Calculated properties

* a-InGaZnO4 at a low density of 4.75 g/cm³, no defects: LAK on r2SCAN geometries (remark: such values missed their lab check, which had only other elements; a learned potential made the glass) site-averaged absolute QCC (C_Q) of In-115, mean across 8 quenched structures 220 MHz, lowest per-sample mean magnitude of the ¹¹⁵In nuclear quadrupole coupling constant C_Q across 8 quenched samples 185 MHz, largest site-averaged ¹¹⁵In C_Q magnitude among 8 quenched models 262 MHz, scatter (1σ) of the mean size of the quadrupole coupling C_Q of ¹¹⁵In (over 8 quenched samples) 23 MHz